Simulation summary

compound	system	method	remark	result
arsenene monolayer/PdBi2	-	r2SCAN+rVV10	-	unrelaxed work of separation 0.310 J/m²; spacing 3.442 Å; work function of the contact 3.834 eV; change of vacuum level on adding the sheet 0.283 eV
I-42d CdSnAs2(101) on I-42d AgGaTe2(101), fit 2	-	r2SCAN+rVV10 with HSE06 band edges	this method missed its lab check	valence offset (film less substrate) 0.28 eV; conduction offset (film less substrate) -0.59 eV
Ti3AlC (100) (Pm-3m) on a Si3N4 (10-10) (P6_3/m) substrate	-	r2SCAN+rVV10 with HSE06 band edges	this method failed a lab check: a barrier's change between two metals on one substrate	electron barrier 3.24 eV; hole barrier 2.55 eV
Sn in place of Si at the interface of TiSi(010) on Si(110)	1.59×10¹⁴ per cm²	HSE06	an idealized interface; the same calculation in r2SCAN failed its lab check	electron barrier 0.50 eV; hole barrier 0.65 eV
Pm-3m RuAl(110) on R-3m KLaS2(10-14)	-	r2SCAN+rVV10	-	shortest distance across 2.41 Å; interface dipole 1.81 eV
a-Y0.6Ti0.4O1.7–4H-SiC interface	-	dielectric-dependent PBE0	a learned potential made the glass	computed insulator gap 5.471 eV
HfB2 (10-11) (P6/mmm) deposited on SiSe2 (110) (Ibam)	-	r2SCAN+rVV10	-	shortest distance across 2.03 Å; interface dipole 0.20 eV
Al (111)/Hf-ended orthorhombic perovskite-structured SrHfO3 (101) interface	-	r2SCAN+rVV10	-	spacing 2.34 Å